Simulation summary

r2SCAN on HSE06 geometries run on wurtzite AlN, Al-site Cr, charge +1, spin 1, about C3v symmetry, nucleus: Cr with 4 N at 1.86 to 1.89 Å, part of the defect and with the most spin (remark: transition-metal guests' couplings missed their lab check; the orbital term is left out, and may be large; in a test radical the isotropic part was over 25% off the all-electron value) finished: axial ⁵³Cr hyperfine coupling b (A∥ = a + 2b) = -2.40 MHz
HSE06 run on C (space group Fd-3m), Cr on C's site, charge -1, spin 1/2, about D2d symmetry, nucleus: Cr with 12 C at 1.78 to 2.57 Å, part of the defect and with the most spin (remark: transition-metal guests' couplings missed their lab check; the orbital term is left out, and may be large) finished: axial ⁵³Cr hyperfine coupling b (A∥ = a + 2b) = -23.7 MHz